Ta₄Ti [Fmmm, orthorhombic] | PBEsol | volume: 17.4 Å³ per atom
WLuBa₂O₆ [P4/mmm, tetragonal] | MVS | density of states within about 0.2 eV of the Fermi level: 0.123 states/eV per atom
NbTi₂CrN₄ [R3m, rhombohedral] | TASK | theoretical band gap: 0.00 eV
TaBaP₂ [R3̄m, rhombohedral] | HSE06 | elastic Debye temperature: 326.5 K